{"compound": "Ba2SnAsP", "space_group": "P21/m, no. 11", "method": "r2SCAN+rVV10", "ΔHf [eV per atom]": -0.99}